Formula; Space group; Functional; Remark; Result; measured
Lu₃Ca; P6̄m2; DFT (PBEsol); doubtful; "ab-plane electron-phonon resistivity at 300 K 138.0 micro-ohm cm; c-axis electron-phonon resistivity at 300 K 207.7 micro-ohm cm; electron-phonon coupling constant λ 0.767; electron mean free path at 300 K 1.544 nm"; -
ilmenite-type TiZnO₃; -; HISS; -; calculated E_gap 5.5 eV; band gap 3.06 eV